Simulation summary

Calculations on a surface Ga atom (bonded to 4 O, and to O of the adsorbate; 2.3 Å below the adsorbate-free surface's top heavy atom) beside intact adsorbed MeOH on amorphous InGaZnO$_4$ surface with OH at an areal density of 6.9 nm⁻² (adsorption density 0.86 nm⁻²) with HSE06 ΔSCF on r2SCAN+rVV10 geometries (remark: its lab check passed, but had no case like this; one small patch, and a learned potential made the glass; the surface is metastable, as it has a lower form; at best metastable, as a reacted form is lower) yield a XPS chemical shift of Ga 2p3/2 from the substrate component of 0.59 eV.